Crystal  Space group  Functional  Nearest-neighbor distance averaged over Si atoms [Å]
SrIrSiGe2  Fmm2  r²SCAN  2.316